Computed values

orthorhombic CS$_{3}$Sc$_{4}$ (No. 65); GGA-PBEsol; shear sound speed (polycrystalline): 4.703 km s⁻¹; θ$_{D}$^el: 615.0 K